Computed values

HSE06+D3 gives MgZnTeSe [R3m] a volume of 26.5 Å³ per atom.